First-principles data

Q: What does DFT (PBEsol) give for a 4-atom Ta cluster on monolayer h-BN (unreacted with the surface) (remark: the same calculation in r2SCAN+rVV10 missed its lab check)?
A: The energy of the heaped or upright form less the flat-lying form is 0.13 eV.